## rutile vanadium dioxide, (100) facet, d_slab = 11.3 Å
r2SCAN results
remark: doubtful: it includes the strain energy of another functional's geometry
surface energy: 0.75 J/m2

## GeSb (Fm-3m), (001) surface, 14.3 Å film
PBEsol results
surface energy: 0.42 J/m2

## AuTl2 (I4/mcm), (101) facet, d_slab = 11.1 Å
r2SCAN results
remark: doubtful: it includes the strain energy of another functional's geometry
surface energy: 0.34 J/m2

## HgInAlO4 (R3m), (11-20) facet, d_slab = 5.0 Å
PBE results
surface energy: 0.49 J/m2

## o-hafnium oxide (Pca2_1), (010) facet, d_slab = 15.1 Å
LDA results
remark: doubtful: it includes the strain energy of another functional's geometry
surface energy: 2.34 J/m2

## PdNiBi2 (P-3m1), (11-20) surface, 4.3 Å film
MACE-MPA-0 (machine-learned potential) results
surface energy: 0.55 J/m2

## ordered ZnSe0.5Te0.5 (P3m1), (11-20) facet, d_slab = 6.2 Å
PBE+D3 results
remark: doubtful: it includes the strain energy of another functional's geometry
surface energy: 0.42 J/m2

## 1T-lithium titanium disulfide, (10-10) facet, d_slab = 5.9 Å
PBEsol results
surface energy: 0.78 J/m2

## ordered Ga0.4Al0.6As0.8Sb0.2 (R3m), (11-20) facet, d_slab = 8.1 Å
PBE+D4 results
remark: doubtful: it includes the strain energy of another functional's geometry
surface energy: 0.81 J/m2

## half-Heusler ZrCoBi, (110) facet, d_slab = 8.8 Å
PBE results
surface energy: 1.43 J/m2

## Rh2O3 (rhodium(III) oxide) (R-3c), (0001) facet, d_slab = 7.0 Å
WC results
remark: doubtful: it includes the strain energy of another functional's geometry
surface energy: 1.42 J/m2

## In3AsSb2 (P3m1), (11-20) facet, d_slab = 6.8 Å
revPBE results
remark: doubtful: it includes the strain energy of another functional's geometry
surface energy: 0.33 J/m2

## hcp nickel (P6_3/mmc), (10-10) facet, d_slab = 16.9 Å
MEAM (force field) results
surface energy: 1.67 J/m2
lab value: Ni (fcc, Fm-3m): mean surface energy 2.27 J/m² (value for 0 K)

## cubic strontium disilicide, (001) facet, d_slab = 4.9 Å
r2SCAN+D4 results
surface energy: 0.97 J/m2

## Ca2Si (Fm-3m), (111) surface, 8.3 Å film
PBEsol results
remark: doubtful: it includes the strain energy of another functional's geometry
surface energy: 0.56 J/m2

## WMo2 (P-3m1), (0001) facet, d_slab = 8.2 Å
r2SCAN+rVV10 results
remark: doubtful: it includes the strain energy of another functional's geometry
surface energy: 3.71 J/m2